optB88-vdW on rev-vdW-DF2 geometries predicts that an ordered monolayer of the carboxylic acid C5H10O2 (R-COOH → RCOO* + ½ H2, R = butyl) on bare θ-TaN(0001), Ta termination (3.84 molecules per square nanometre, with 2 in the computational cell) (remark: not checked against measurements; the uncoated surface has a lower, rebuilt form; a carboxylate has bent over, and binds through its carbon too) has an average reaction energy per adsorbate (uncoated surface and gas as reference, negative = favourable) of -3.70 eV. HSE06 (relaxed in HSE06) gives O interstitial in amorphous Ga-Zn-O (Ga:Zn = 1:1) (where the defect of charge 0 is a peroxide species, first O coordinated to Ga at 1.93 Å and Zn at 2.02 Å, second to Zn at 1.96 and 1.96 Å) (remark: a learned potential made the glass; not checked against measurements, and a related check on crystals missed; one site in one model; may include the glass's own relaxation) an effective two-electron correlation energy (U_eff) of -0.36 eV. r²SCAN+rVV10 predicts that an antipolar Pbca HfO₂ (001) slab in vacuum (6 cation layers) ((hkl) on the 10.0 × 5.2 × 5.0 Å cell, no adsorbates, 1 Si replacing Hf per 52 Å² in-plane cell, dopants in the first subsurface cation plane) (remark: not checked against measurements; includes a lasting rearrangement of the host) has an ECN_av(Si) of 5.6, an average length of the bonds formed by silicon of 1.782 Å, a mean net atomic charge of Si from Bader analysis of 3.24 e and a mean change of the bond vectors well away from the dopants of 0.02 Å. RPBE predicts that Ir at the bcc Mo Σ9 (114)[11̄0] symmetric tilt GB (solute coverage of one atom per 0.84 nm²) (remark: only its sign in r2SCAN was checked against measurements) has a ΔW_sep per solute atom (Rice-Wang), solute at the most stable site of either fracture surface, negative for embrittlement of 0.18 eV. r²SCAN predicts that an In atom (bonded to 5 O at 2.08 to 2.19 Å) in a-In–Ga–Zn–O with cation ratio In:Ga:Zn = 2:1:2 (quenched, defect-free, sample ID 6) (remark: such values missed their lab check, which had only other elements; a learned potential made the glass) has a C_Q(¹¹⁵In) of -54 MHz and an electric field gradient asymmetry parameter of 0.65. r²SCAN predicts that the recoil ejection of CuBr from the surface of initially bare Cu(111), then modified (added Br: 4.6 per nm²) (kick along the outward normal to the group CuBr as a whole with ligands that it shared with its neighbours, which has 9 Cu-Cu and 2 Br-Cu bonds to the surface and whose Cu lies 2.02 Å below the highest atom, 0.66 nm² cell at 0 K) has a mean length of its Cu–Cu bonds with the surface prior to the kick of 2.52 Å, an average Br-Cu bond length to the surface before the kick of 2.51 Å, an intra-group Cu-Br bond length in the unkicked structure of 2.50 Å, a total Bader charge of the group before recoil of -0.32 e, an initial Bader charge of the Cu recoil atom of 0.10 e and an average Bader charge on the bonded Cu neighbours prior to recoil of 0.06 e. rev-vdW-DF2 with HSE06 band edges gives a cobalt-for-hafnium substitution in ordered Hf₀.₅Zr₀.₅O₂ (space group Cmmm) (Δμi = 0 for all elements, relative to the elemental phases) (remark: not checked against measurements) a defect formation energy E^f for a mid-gap Fermi level of 8.38 eV and a defect charge state q (EF at midgap) of -2 e. r²SCAN predicts that the magnesium–copper complex (Mg_Si–Cuᵢ) in quartz (SiO₂) (space group P3₂21) (net charge -1 e) (remark: such values missed their lab check) has an initial-state shift in O 1s core-electron binding energy (ΔCEBE) from its perfect-crystal value, for a single atom 3.3 Å from the defect center of 0.49 eV, an initial-state shift in Si 2p core-electron binding energy (ΔCEBE) from its perfect-crystal value, for a single atom 3.5 Å from the defect center of -1.80 eV, an initial-state shift in O 1s core-electron binding energy (ΔCEBE) from its perfect-crystal value, for a single atom 3.5 Å from the defect center of -0.16 eV, an initial-state shift in O 1s core-electron binding energy (ΔCEBE) from its perfect-crystal value, for a single atom 3.7 Å from the defect center of -0.85 eV, an initial-state shift in Si 2p core-electron binding energy (ΔCEBE) from its perfect-crystal value, for a single atom 3.8 Å from the defect center of -1.83 eV and an initial-state shift in Si 2p core-electron binding energy (ΔCEBE) from its perfect-crystal value, for a single atom 4.1 Å from the defect center of -0.20 eV. RPBE//rev-vdW-DF2 predicts that the dissociation of adsorbed Si₂Cl₆ into adsorbed SiCl₂SiCl₃ and Cl on Ni/Si-terminated NiSi(010) (b < a < c setting) (remark: DFT didn't follow the whole path; the reactant is unbound in this method, so this means little) has a reaction barrier measured from the adsorbed reactant of 0.83 eV. HSE gives the •Si≡O3 defect near the interface of SiO₂ on Si-strained Si₀.₅Ge₀.₅(001) (3.6 Å into the amorphous SiO2 from interface 2, total charge 0, reaction: Si• + NH3 → Si-NH2 + H) (remark: one path at one site in one model; the bonds that change differ from those named; an end point may not be fully relaxed; more than one step, with one saddle converged; the products have a lower arrangement; not checked against measurements) an activation energy for the reverse reaction, Ea,r of 0.19 eV. r²SCAN+rVV10 gives a C atom (bonded to 2 H, C and P) of intact adsorbed BuPO3H2 on clean Ru(0001) surface (surface concentration Γ = 0.63 nm⁻²) a C-H bond length (min) of 1.09 Å, a length of the longest carbon–hydrogen bond of 1.10 Å, a C-C bond distance of 1.53 Å, a d(C–P) of 1.78 Å and a z − z(top heavy atom of the adsorbate-free surface) of 3.4 Å. GGA-PBEsol gives a lone S ad-atom on Mg(0001) (remark: the same calculation in r2SCAN+rVV10 missed its lab check on barriers) a hopping barrier along the easiest diffusion direction of 0.249 eV. HSE predicts that the nitrogen–zirconium complex (N_O–Zr_La) in hexagonal La₂O₃ (space group P3̄m1) (charge +3, spin 1/2, on the O site with 4 La at a mean 2.39 Å, about C1 symmetry, nucleus: La with 6 O at 2.33 to 2.74 Å and 1 N at 2.57 Å, 2.57 Å from the atom with the most spin) (remark: the isotropic part lacks core polarization) has an A_iso(¹³⁹La) of -9.65 MHz and a ¹³⁹La dipolar hyperfine term A_dip (A∥ = A_iso + 2A_dip) of 1.55 MHz. r²SCAN on r²SCAN+rVV10 geometries predicts that a surface S atom (bonded to Ge, and to Si of the adsorbate; 0.1 Å above the adsorbate-free surface's top heavy atom) beside the adsorbed product of the step S-H* + SiH3(NiPr2) → S-SiH3* + HNiPr2 on Ge(100)-(2×1), with one SH and one H on each dimer, and every SH on the same side of the row (coverage 0.78 per nm²) (remark: the product may have lower forms) has a ground-state partial charge on S from Bader analysis of -1.07 e and a final-state partial charge on S from Bader analysis, including the charge of the core hole of -0.66 e. PBEsol ΔSCF on r²SCAN geometries gives the aluminum–boron complex (Al_Mg–B_Mg) in Mg1 O1 (charge +2, atom: B with 3 O at 1.41 Å and 3 Mg at 2.44 to 2.45 Å, part of the defect) (remark: such values missed their lab check, which had only other elements) a ΔEB(B 1s) relative to B_Mg (q = +1) of 0.27 eV. RPBE on r²SCAN geometries gives vacancy-assisted silicon migration in Al1 Rh1 (space group Pm3̄m) (begun from Si on an Rh site and an Rh vacancy, lowest pair configuration with Si relocated to an Al site) (remark: not checked against measurements; a lower resting form in this method isn't counted; an upper bound; activation energies built on it missed their lab check) a migration energy for three-dimensional diffusion of 2.54 eV and a peak energy of the highest impurity–vacancy exchange step, measured from the most strongly bound impurity–vacancy pair of 0.70 eV. r²SCAN gives Ta on Ga's site in zinc-blende GaP (space group F-43m) (in its lowest form at each charge) (remark: the spin is unsure; not checked against measurements) a relaxation volume ΔV_rel of the -1 charge state, Fermi energy at the valence band edge of 5.7 Å³, an Ω_rel for q = -1 with EF at the conduction-band minimum of 8.7 Å³, a min. slope of formation energy vs. (001) biaxial tensile strain across orientational variants of the defect, q = -1, EF = VBM of -53 meV/%, a maximum dE_f/dε over defect orientations for biaxial tensile strain in the (001) plane, q = -1, EF at the VBM of -1 meV/%, a minimum ∂E_form/∂ε over orientations, uniaxial tension along [110] with lateral relaxation, charge state -1, Fermi level at Ev of -26 meV/% and a maximum strain derivative of the defect formation energy over orientations, uniaxial tension along [110], charge state -1, Fermi level at the VBM of -1 meV/%. HSE06 on r²SCAN geometries predicts that an O atom (bonded to 4 In; 3.29 Å from the defect) at an O vacancy (charge +2; the missing O was bonded to 3 In and 1 Zn; nearest metals Zn at 1.3 Å, In at 2.3 Å, In at 2.4 Å, In at 2.9 Å and Zn at 3.2 Å) in amorphous oxide of In and Zn in the atomic ratio 5:1 (remark: such values missed their lab check; a learned potential made the glass; includes a lasting rearrangement of the glass) has a ¹⁷O quadrupolar coupling constant C_Q of -1.97 MHz. r²SCAN+rVV10 gives Zn-doped polar orthorhombic Hf₀.₅Zr₀.₅O₂ (Pca2₁) with Zn on 3.12% of cation sites and charge-compensating vacancies on 1.56% of O sites ((111) film with εxx = εyy = 0% in the film plane, one Zr₁₆Hf₁₅ZnO₆₃ SQS supercell, homogeneous reversal via space group Pbcm, O atoms traversing the cation planes) (remark: not checked against measurements) an energy barrier to polarisation reversal, ΔEb of 144.0 meV per formula unit, an E_reversed − E_initial (dopants fixed in place) of 0.9 meV per formula unit, a spontaneous polarisation along c, taken as half the switched charge of 66.6 μC/cm2 and an out-of-plane Ps of 38.9 μC/cm2. r²SCAN gives heavily Ti-doped ZnO (P6₃mc) at a doping level of 5.9×10²⁰ cm⁻³ (1.39% of Zn replaced) (periodically repeated neutral dopants, lattice constants fixed at the undoped r2SCAN values, no SOC) (remark: not checked against measurements) a centroid of the second-lowest Ti d resonance in the conduction band, measured from the valence band maximum of 3.84 eV, a bottom of the second Ti d level from the bottom in the conduction band, referenced to the valence band maximum of 3.61 eV, a top of the second-lowest Ti d level in the conduction band above the valence band edge of 4.09 eV, a filling of the second-lowest Ti d level in the conduction band of 0.0 % and a percentage of the second-lowest Ti d level in the conduction band residing on the Ti atom of 46 %. HSE06 ΔSCF gives a Si atom (bonded to 4 O at 1.59 to 1.64 Å; 4.6 Å from the defect's centre; 5.4 Å into the amorphous SiO2 from the other interface) at interstitial H (charge +1; 4.8 Å into the amorphous SiO2 from the interface) in a stack of SiO₂/Si(001) under 1.5% biaxial compressive strain (remark: atoms' shifts narrowly missed their lab check; one small model of the interface; the frozen core made Si's shifts 12% too large in test molecules) a Si 2p CLS vs. the same atom with the defect absent of 0.71 eV. HISS predicts that the scandium–vacancy complex (Sc_Al–V_Al) in Al1 N1 (spin magnetic moments of 3 and 2 μB in charge states 0 and -1, respectively) (remark: the spin is unsure; such values missed their lab check) has a structural relaxation energy of the q = 0 state from the atomic positions of the q = -1 state of 0.77 eV, an electron–phonon coupling strength (Huang–Rhys factor) in charge state 0, from the geometry of charge state -1 of 15, an effective phonon energy ħΩ in charge state 0, along the 0/-1 configuration coordinate of 43 meV, a structural relaxation energy of the q = -1 state from the atomic positions of the q = 0 state of 0.93 eV, an electron–phonon coupling strength (Huang–Rhys factor) in charge state -1, from the geometry of charge state 0 of 19 and an effective phonon energy ħΩ in charge state -1, along the 0/-1 configuration coordinate of 43 meV. r²SCAN gives an In atom (bonded to 6 O; 2.64 Å from the defect) at interstitial H (charge -1; as a hydroxyl; nearest metals In at 2.4 Å, Ga at 2.4 Å, In at 2.6 Å, In at 2.6 Å and In at 3.1 Å) in amorphous oxide of In and Ga in the atomic ratio 2:1 (remark: not checked against measurements; a learned potential made the glass; metals trap two of the electrons, and in HSE06 such forms are almost never as stable as charge +1; includes a lasting rearrangement of the glass; without the cell's charged background, about 0.2 eV higher per unit of positive charge; with the core hole its sign may differ) an initial-state In 1s core-level binding energy shift relative to the In average in the defect-free film of 0.20 eV and a change in the atom's initial-state In 1s binding energy on introducing the defect of 0.06 eV. HSE predicts that a substitutional H on an O site in amorphous indium silicon oxide (In/Si = 5/1) (local coordination 4 In, mean of 5 sites) (remark: a learned potential made the glass; not checked against measurements; leaves out levels buried in the valence band; some of its traps are shallow in r2SCAN, and may ionise in a larger cell) has a filled Kohn-Sham defect level relative to the conduction band minimum, charge -1 of -0.62 eV. rev-vdW-DF2//r²SCAN+rVV10 gives the etch step *Ir + *OH + HF(g) → *Ir-F + H2O(g) (HF turning OH into H2O; once the site has reacted with 1 HF) on bare (110) facet of IrO₂ (A = 1.20 nm² per surface cell) (remark: not checked against measurements; its electronic state is in doubt; the saddle covers only part of the step) an activation energy from the adsorbed state of 0.14 eV and a transition state energy with respect to the separated reactants of -0.84 eV. r²SCAN predicts that a Zn atom (bonded to 4 O; 2.44 Å from the defect) at an O vacancy holding two H (charge +2; as one H on metal and a hydroxyl; the missing O was bonded to 4 Zn; nearest metals Zn at 1.9 Å, Zn at 2.0 Å, Zn at 2.2 Å, Zn at 2.4 Å and Zn at 2.7 Å) in amorphous In-Zn oxide (In:Zn = 1:5) (remark: such values missed their lab check; a learned potential made the glass) has a QCC C_Q for Zn-67 of -28.9 MHz and an electric field gradient asymmetry parameter of 0.40. PBEsol ΔSCF on r²SCAN geometries gives the gallium–oxygen complex (Ga_As–O_As) in As1 Ga1 (charge -1, atom: As with 4 Ga at 2.43 to 2.48 Å, 3.9 Å from the defect) (remark: such values missed their lab check; one k-point can split like atoms by about 0.3 eV) a ΔEB(As 3d) relative to the perfect crystal of -0.34 eV. r²SCAN-D4//rev-vdW-DF2 gives the sublimation 1/2 Al2(NHtBu)2(NMe2)4(s) → AlC8H22N3(g) (P21/c molecular crystal with 2 formula units in the primitive unit cell) (remark: the same calculation in rev-vdW-DF2 missed its lab check on differences between like compounds) a molar sublimation enthalpy Δ_subH_m(298 K) of 183.5 kJ mol⁻¹. r²SCAN-D4/SMD//B3LYP-D4 gives the aqueous cleavage of the Al-N bond of AlCl2(H2O)-NH2 (a cluster model of AlN) by HBr (3 further explicit waters, etchant at 1 mol/L, its parts already together, a path on which the metal first binds the new group) (remark: this method missed its lab check; the metal has fewer neighbors than in many solids, so may react far more easily than its film; the metal may hold too few waters; ωB97M-V's barriers on metals are below measured ones) a free energy of activation ΔG_act (25 °C, max. rise from reactants or any prior minimum) of 97.5 kJ mol⁻¹ and a lg(k/s⁻¹) per bond from Eyring theory at 25 °C and c(preassociated etchant) = 1 mol/L of -4.3. harmonic transition-state theory on r²SCAN+rVV10//rev-vdW-DF2 predicts that the bond-breaking step RhF₆* → RhF₅* + F* on oxygen-precovered rhodium (111), 9.9 O nm⁻² (lateral cell area: 1.01 nm²) (remark: the same calculation in rev-vdW-DF2 missed its lab check on clean surfaces' barriers; the energy of spin polarization is rev-vdW-DF2's; the layer rearranges into a higher form than its reference, and a lower one may exist; the barrier may be too high, as the path starts above the reactants' lowest state; the search may have missed a lower arrangement of the layer; no saddle was found on the path; the slab's lower magnetic state isn't used; may be too fast, as any rise to the separated fragments isn't counted) has a base-10 logarithm of the forward reaction rate constant in s⁻¹ at 200 °C of 1.2, a base-10 logarithm of the forward reaction rate constant in s⁻¹ at 300 °C of 3.4 and a base-10 logarithm of the forward reaction rate constant in s⁻¹ at 400 °C of 5.0. r²SCAN on r²SCAN+rVV10 geometries predicts that a Si atom (bonded to 3 C and Cl) of intact adsorbed SiMe3Cl on bare 4H-SiC(11-20) (coverage 0.93 per nm²) (remark: at best metastable, as a reacted form is lower; less sure, as electrons probably drifted into a level that the hole pulls down) has a final-state partial charge on Si from Bader analysis, including the charge of the core hole of 1.78 e and a Bader electron gain ΔN of the adsorbate in response to core ionization (overestimates the transferred charge) of 0.20. DD-r²SCAN gives the calcium–phosphorus complex (Ca_Ga–P_N) in Ga1 N1 (lowest formation energy configuration for each q) (remark: its two charges lie on unlike sites or axes; not checked against measurements) a (+1/0) thermodynamic transition level above the valence band edge of 1.12 eV, a pressure coefficient of ε(+1/0) − EV of 3 meV/GPa and a pressure coefficient of the depth of the (+1/0) charge transition level below the conduction band edge of 35 meV/GPa.